Computed values

Crystal & Space group & Functional & Remark & Top optical phonon [cm⁻¹] \\
\hline
LaAg2 & I4/mmm & PBEsol & without LO-TO splitting & 136 \\
Mg4LaAg & P4/mmm & MACE-MPA-0 (machine-learned potential) & without LO-TO splitting & 221 \\